DFT results

Compound	Symmetry	System	Theory	Remark	Result
TaNb2WSe8	Pmm2	-	vdW-DF3-opt2	-	density of states within about 0.4 eV of the Fermi level 0.598 states/eV per atom
orthorhombic ZnSnN2	Pna21	-	r²SCAN	-	volume 13.5 Å³/atom
chalcopyrite CuBS2	-	Se substitutional on S, on 1 of 16 sublattice sites	HSE	doubtful: it includes the strain energy of another functional's geometry	substitution energy 0.52 eV
BaVO3Cl	Pnma	I substitutional on Cl, on 1 of 8 sublattice sites	GGA-PBEsol	-	substitution energy 1.52 eV
Ba2Ca2SbBiS (100) surface	I4mm	d_slab = 13.0 Å	rev-vdW-DF2	doubtful: it includes the strain energy of another functional's geometry	surface energy 0.73 J/m2
CBiO3	R-3m	isolated sheet, 1L nanosheet	LDA	-	electron affinity 3.48 eV
NiAuIn2 (11-20) surface	P-3m1	d_slab = 4.2 Å	AM05	-	density of states within about 0.2 eV of the Fermi level 0.581 states/eV per atom
ordered CdSe0.625Te0.375	P3m1	-	HSE	-	calculated widest gap near the Fermi level 0.941 eV; calculated gap between filled and empty levels 0.941 eV
Ti5Ge (100) surface	Cmmm	d_slab = 5.8 Å	LDA	doubtful: it includes the strain energy of another functional's geometry	surface energy 2.00 J/m2
Ca2RuH6 (111) surface	Fm-3m	d_slab = 16.4 Å	HSE12s	-	calculated band gap 4.06 eV
IrNi4Zn5 (110) surface	P4/mmm	d_slab = 8.3 Å	LDA	doubtful	density of states within about 0.2 eV of the Fermi level 0.538 states/eV per atom
GeSb2Se2Te2	R-3m	(10-11) surface, 3.5 Å film	r²SCAN	-	work function 4.88 eV
wurtzite-derived MgGeN2	-	Be substitutional on Ge, on 1 of 8 sublattice sites	mBEEF	-	net spin moment of the cell 2 μB; largest spin moment on one atom 0.353 μB
Cd4Zn3Se2Te5	R3m	neutral Cd-site vacancy (next to 4 Te), pure-element reservoirs, 42-atom supercell	r²SCAN	-	defect formation energy 2.34 eV
LaIr4B4	P42/n	neutral Ir-site vacancy, pure-element reservoirs, 36-atom supercell	HSE	doubtful: it includes the strain energy of another functional's geometry	defect formation energy 3.01 eV
SnSbTe3	P21/m	Si substituting for Sb, 1 in 8	BEEF-vdW	-	density of states within about 0.4 eV of the Fermi level 0.481 states/eV per atom
Hf3NbS8	P-3m1	Br substitutional on S (site 3 of 4), on 1 of 24 sublattice sites	HSE06+D3(BJ)	-	substitution energy 0.48 eV
NiS2	Pnnm	-	HSE	-	density of states within about 0.2 eV of the Fermi level 0.579 states/eV per atom
epsilon-FeSi-type NiSi	-	-	LAK	-	density of states within about 0.4 eV of the Fermi level 0.326 states/eV per atom
Nb2WReSe8	Pmm2	-	HSE06+D3(BJ)	-	density of states within about 0.4 eV of the Fermi level 0.250 states/eV per atom; spin polarisation near the Fermi level 12.84 %; largest spin moment on one atom 0.372 μB
LiBa4Sb3O12	Im-3m	Y substituting for Ba, 1 in 8	GGA-PBEsol	-	substitution energy -0.08 eV
BSe	-	Ga substitutional on B in a sheet, on 1 of 32 sublattice sites	HISS	-	electron affinity 2.38 eV
AuCu2 (001) surface	I41/amd	d_slab = 5.7 Å	r2SCAN+rVV10+SOC	-	density of states within about 0.2 eV of the Fermi level 0.340 states/eV per atom
TiNi2Si2	I4/mmm	-	GGA-PBEsol	-	bulk modulus 181 GPa